DFT results

Formula & Space group & Method & Energy of formation [eV/atom] \\
\hline
Zn3NiS5 & Pmn21 & r²SCAN+rVV10 & -0.7 \\